Computed values

| Formula | Space group | Method | Remark | Top optical phonon [cm-1] |
|---|---|---|---|---|
| Sc3TaO7 | C2221 | MACE-MPA-0 (machine-learned potential) | without LO-TO splitting | 921 |